Computed values

orthorhombic LaGaO3 (space group Pnma), Cd substituting for Ga, 1 in 8 by PET-OMat-S (machine-learned potential) => ΔE_sub 3.3 eV
tetragonal PdTiZr (space group I4mm), Hf atom occupying a Ti lattice site, 1 out of 9 by PET-OMat-S (machine-learned potential) => ΔE_sub -0.1 eV
trigonal Bi2Ca2Se5 (space group P-3m1), Mg atom occupying a Bi lattice site, 1 out of 8 by rVV10 => ΔE_sub -0.7 eV
rhombohedral Ni3IrY2 (space group R-3m), Co atom occupying an Ir lattice site, 1 out of 4 by BLYP (remark: doubtful: it includes the strain energy of another functional's geometry) => ΔE_sub 1.4 eV
MnAl (space group Pm-3m), Co substituting for Al, 1 in 16 by DFT (PBEsol) => ΔE_sub 0.6 eV
wurtzite MgSe (space group P63mc), Ge substituting for Se, 1 in 24 by DFT (r2SCAN) => ΔE_sub 5.2 eV
orthorhombic Ga4AgSr2Ge3 (space group C222), As atom occupying a Ge lattice site (4-fold site), 1 out of 9 by DFT (LDA) (remark: doubtful: it includes the strain energy of another functional's geometry) => ΔE_sub 0.0 eV
Mg2YPt9 (space group P4/mmm), Cd substituting for Mg, 1 in 4 by optB88-vdW (remark: doubtful: it includes the strain energy of another functional's geometry) => ΔE_sub 1.8 eV
tetragonal MoTiBa2O6 (space group I4/mmm), N atom occupying an O lattice site, 1 out of 18 by DFT (r2SCAN) => ΔE_sub 2.9 eV
VMo2CrN4 (space group P3m1), Ta substituting for V, 1 in 4 by PET-OMat-S (machine-learned potential) => ΔE_sub 0.1 eV
tetragonal iridium oxide (space group P42/mnm), Cd atom occupying an Ir lattice site, 1 out of 8 by DFT (PBEsol) => ΔE_sub 0.8 eV
cubic SnTi3 (space group Pm-3m), Ba atom occupying a Ti lattice site, 1 out of 24 by DFT (PBEsol) => ΔE_sub 2.8 eV
monoclinic Ga6Cu6Y (space group C2/m), Zn atom occupying a Ga lattice site (site 3 of 3), 1 out of 12 by hybrid DFT (HSE06) => ΔE_sub 0.2 eV
triclinic AuSbS2 (space group P-1), Cd atom occupying a Sb lattice site, 1 out of 8 by AM05 (remark: doubtful: it includes the strain energy of another functional's geometry) => ΔE_sub 0.5 eV
trigonal GeBi4Te7 (space group P-3m1), Ru atom occupying a Ge lattice site, 1 out of 4 by hybrid DFT (HSE06) (remark: doubtful: it includes the strain energy of another functional's geometry) => ΔE_sub 0.3 eV
Ca2N (space group R-3m), P substituting for N, 1 in 16 by hybrid DFT (HSE06) => ΔE_sub 0.2 eV
trigonal ordered Mg0.375Zn0.625S (space group P3m1), P atom occupying a S lattice site (site 5 of 8), 1 out of 24 by DFT (r2SCAN) => ΔE_sub 3.8 eV
Ga4Al3P2As5 (space group R3m), Si substituting for Ga (site 3 of 4), 1 in 12 by hybrid DFT (HSE06) (remark: doubtful: it includes the strain energy of another functional's geometry) => ΔE_sub 1.9 eV
tetragonal ordered In0.4Ga0.4Al0.2Sb (space group I-4m2), Si atom occupying a Ga lattice site, 1 out of 6 by DFT (r2SCAN) (remark: doubtful) => ΔE_sub 1.6 eV
Na2PtS2 (space group Cmc21), Cl substituting for S (7-fold site), 1 in 12 by DFT (PBEsol) => ΔE_sub 0.7 eV
cubic MoBaO3, Ca atom occupying a Mo lattice site, 1 out of 8 by r2SCAN+D3(BJ) (remark: doubtful) => ΔE_sub -2.5 eV
orthorhombic ZnCaSrPAs (space group Cmc21), Cd atom occupying a Zn lattice site, 1 out of 6 by DFT (PBEsol) => ΔE_sub 0.2 eV
triclinic BiCuBaTe3 (space group P-1), Sb atom occupying a Bi lattice site, 1 out of 6 by DFT (r2SCAN) => ΔE_sub 0.4 eV
tetragonal silver gallium telluride (space group P-4m2), Pb atom occupying an Ag lattice site, 1 out of 8 by PET-MAD-S 1.6 (machine-learned potential) => ΔE_sub 0.6 eV